Simulation summary

According to HSE06, Sr2IrO5 (P21/c) has a magnetic moment per atom of 0.00 μB/atom.
At the r²SCAN level, TiIrBe$_2$ (Fm-3m, No. 225) shows a magnetic moment per atom of 0.00 μB/atom.
At the r²SCAN level, YInW$_2$N$_6$ (P2$_1$/c, No. 14) shows a magnetic moment per atom of 0.00 μB/atom.
According to r2SCAN+rVV10, Ta$_2$VBi (P4/mmm, No. 123) has a magnetic moment per atom of 0.00 μB/atom.